| Formula | Symmetry | Method | Formation energy [eV/atom] |
|---|---|---|---|
| zirconyl nitrate | P-31c, no. 163 | r2SCAN+rVV10 | -1.11 |
| NbAgO4 | P21/m, no. 11 | r²SCAN | -1.72 |
| Pt3GeSe5 | Pm, no. 6 | r2SCAN+rVV10 | -0.48 |
| AlMnSmGe | Cmcm, no. 63 | r²SCAN | -0.60 |
| W2V2O9 | R-3c, no. 167 | HSE06 | -2.32 |
| SnHfSrS5 | Imma, no. 74 | r²SCAN | -1.30 |
| VSrO3 | P63/mmc, no. 194 | r²SCAN | -3.02 |
| W3In | P21/m | r²SCAN | 0.03 |
| Al8Fe4Nb | I4/mmm, no. 139 | r²SCAN | -0.30 |
| TiHf2O5 | Pca21, no. 29 | r2SCAN+U | -3.51 |
| RuHfCu2S5 | I-4, no. 82 | r2SCAN+rVV10 | -0.85 |
| Ra2Sb2Te3 | R-3m, no. 166 | rev-vdW-DF2 | -0.87 |